compound, symmetry, functional, remark, highest phonon wavenumber at q = 0 (without LO–TO splitting) [cm^-1]
CoIr₃Sb₄Se₄, R3, DFT (PBEsol), without LO-TO splitting, 259